A Zn atom (bonded to 4 O; 3.78 Å from the defect) at interstitial H (charge -1; as H on metal; nearest metals Zn at 1.7 Å, Ga at 1.8 Å, Zn at 2.7 Å, Ga at 2.9 Å and Zn at 3.0 Å) in amorphous InGaZnO4 was studied in DFT-r2SCAN (remark: not checked against measurements; a learned potential made the glass; usually not the lowest form at this charge; without the cell's charged background, about 0.2 eV higher per unit of positive charge; with the core hole its sign may differ), where its initial-state ΔBE(Zn 1s) vs. the Zn mean in the defect-free film equals 0.26 eV and its initial-state Zn 1s core-level binding energy shift relative to the same atom in the defect-free structure equals 0.03 eV.